Computed values

- Cu3NiV4O14 (P1): DFT-r2SCAN (remark: doubtful: two programs disagree under PBEsol) energy of mixing ΔE_mix (reference states: Cu2V2O7 and Ni2V2O7, both in space group C2/c) 0.676 meV/atom